Simulation summary

crystal  system  functional  remark  result
dangling bond on a silicon atom with two Si and one O nearest neighbors, in the vicinity of the HfO2/Si(001) interface  0.4 Å into the Si from interface 1, the upper (001) face of Si against HfO2, total charge 0, reaction: Si-F + H2O → Si-OH + HF  HISS  one path at one site in one model; an end point may not be fully relaxed; not checked against measurements  relative energy of the initial configuration (zero: neutral passivated defect alone + gaseous H2O) -0.01 eV; final-state energy relative to the isolated neutral passivated site and gas-phase H2O 0.77 eV
O3≡Si• dangling bond near the SiO2/Si0.5Ge0.5(001) interface, with the Si0.5Ge0.5 pseudomorphically strained to Si  3.6 Å into the amorphous SiO2 from interface 2, total charge 0, reaction: Si-Cl + H2O → Si-OH + HCl  HSE  one path at one site in one model; the reactants have a lower arrangement; not checked against measurements  relative energy of the initial configuration (zero: neutral passivated defect alone + gaseous H2O) 0.11 eV